Crystal & Symmetry & System & Theory & Remark & Result \\
\hline
CaRhBi & Pnma & - & PBEsol & - & volume 22.5 Å³/atom \\
Mn3Ni & P63/mmc & - & vdW-DF2 & - & DOS within ~0.2 eV of E$_F$ 0.719 states/eV per atom \\
Cl$_6$LaNa$_3$ & R$\bar{3}$ & - & r²SCAN & - & length of lattice vector a 7.005 Å; unit cell dimension c 19.98 Å \\
Br$_4$InK$_3$(1 0 0) & I4/mmm & film 13.1 angstroms in thickness & PBEsol & - & valence band maximum below the vacuum level 4.48 eV \\
Al$_2$As$_3$Ga$_3$N$_2$ & Cm & substitutional Be on the Al site (next to 2 N), 1/8 substitution & PBEsol & - & length of lattice vector a 19.01 Å; lattice parameter b 3.563 Å; unit cell dimension c 5.174 Å; average nearest-neighbor distance at the 2-coordinate dopant site 1.912 Å; relative change in mean atomic volume -1.531 % \\
A15 AuTa$_3$ & - & substitutional Sc on the Ta site, 4.17% Sc-doped & HSE06 & doubtful: the cell isn't fully relaxed & DOS within ~0.4 eV of E$_F$ 0.829 states/eV per atom \\
GdCuGa3 & I4mm & - & HSE06 & - & DOS within ~0.2 eV of E$_F$ 0.198 states/eV per atom; DOS spin polarization near E$_F$ -13.52 %; maximum spin magnetic moment on a single atom 7.135 μ_B \\
paramelaconite (Cu$_4$O$_3$) & - & substitutional W on the Cu site (4-fold site), 1/16 substitution & WC & doubtful: it includes the strain energy of another functional's geometry & substitutional energy -0.93 eV \\
AsCs$_2$Tl & P2$_1$/m & substitutional Hg on the Tl site, 12.5% Hg-doped & HSE06 & doubtful: a missing or small moment may come from starting with too little spin, or none & calculated electronic gap between occupied and empty levels 0.000 eV; total magnetic moment per cell 0.000 μ_B; maximum spin magnetic moment on a single atom 0.000 μ_B \\
AgNaSe$_4$Y$_2$ & P2/m & neutral Ag-on-Se antisite defect (next to 1 Ag, 2 Na and 3 Y), 32-atom cell, chemical potentials of the pure elements & LDA & doubtful: it includes the strain energy of another functional's geometry & energy of formation 4.08 eV \\
CoCr$_4$CuS$_8$ & F$\bar{4}$3m & neutral Cu interstitial, 28 atoms per supercell & rMS-RPBEl & - & DOS within ~0.4 eV of E$_F$ 0.263 states/eV per atom; DOS spin polarization near E$_F$ 58.95 %; total magnetic moment per cell 28.99 μ_B; maximum spin magnetic moment on a single atom 3.041 μ_B \\
CCeCr$_2$Si$_2$ & P4/mmm & - & HSE03 & - & DOS within ~0.4 eV of E$_F$ 0.631 states/eV per atom \\